First-principles data

Within RPBE ΔSCF on r2SCAN+rVV10 geometries, a surface Ag atom (bonded to 9 Ag, and to Mo of the adsorbate; 0.1 Å below the adsorbate-free surface's top heavy atom) beside the adsorbed product of the step MoO2Cl2 → MoO2Cl* + Cl* on clean Ag(111) (adsorbed at a surface density of 0.87 × 10¹⁴ per cm²) (remark: its lab check passed, but had no case like this; the product may have lower forms) is found to have an Ag 3d5/2 BE (vs. EF, one-point calibration to experiment) of 368.37 eV and a ΔBE(Ag 3d5/2) vs. the substrate peak of 0.06 eV.